Computed values

compound; space group; method; result
YCu₂ScTe₄ (yttrium copper scandium telluride); No. 156; HSE06; "theoretical min. direct gap 1.48 eV; theoretical electronic band gap Eg with SOC included 0.69 eV"
Ba₃AsP₂; No. 189; HSE06; "theoretical min. direct gap 1.28 eV; theoretical density 4.42 g cm⁻³; E_compound − E_competing phases 12 meV/atom"
TlTaCl₆ (thallium tantalum chloride); No. 15; HSE06; "theoretical min. direct gap 3.81 eV; theoretical electronic band gap Eg with SOC included 3.73 eV"
SrAu2O4; I41/a; r²SCAN; theoretical min. direct gap 1.98 eV
Zn5OS4; I-4m2; HSE06; theoretical min. direct gap 2.79 eV
BaZnB₂O₅; No. 5; HSE06; theoretical min. direct gap 5.92 eV
BiInTe; P-3m1; r2SCANh; "theoretical min. direct gap 0.20 eV; theoretical density 6.58 g cm⁻³; E_compound − E_competing phases 27 meV/atom"
CuGeAsS; No. 31; HSE06; "theoretical min. direct gap 1.00 eV; theoretical density 4.95 g cm⁻³; E_compound − E_competing phases -28 meV/atom"
CdAl₄As₄Se; No. 44; r²SCAN; theoretical min. direct gap 2.16 eV
CuAu-ordered GaAlN₂; No. 115; HSE06; "theoretical min. direct gap 4.18 eV; theoretical electronic band gap Eg with SOC included 4.17 eV; theoretical density 4.76 g cm⁻³; E_compound − E_competing phases 19 meV/atom"
Na3MoO3F3; R3; HSE06; "theoretical min. direct gap 5.75 eV; theoretical electronic band gap Eg with SOC included 5.57 eV"
Zn2TaN3; Cmc21; HSE06; theoretical min. direct gap 3.58 eV